DFT results

Q: What does PBEsol+D3 give for tetragonal AlInN2 (P4/mmm) (remark: doubtful: it includes the strain energy of another functional's geometry)?
A: The energy of mixing from AlN and InN in the Fm-3m structure is 268.2 meV/atom.

Q: What does revPBE give for cubic Al3InN4 (Pm-3m) (remark: doubtful: it includes the strain energy of another functional's geometry)?
A: The energy of mixing from AlN and InN in the Fm-3m structure is 292.7 meV/atom.

Q: What does PET-MAD-S 1.6 (machine-learned potential) give for cubic AlIn3N4 (Pm-3m) (remark: doubtful: the cell and its end members may not have kept one structure)?
A: The energy of mixing from AlN and InN in the Fm-3m structure is 194.4 meV/atom.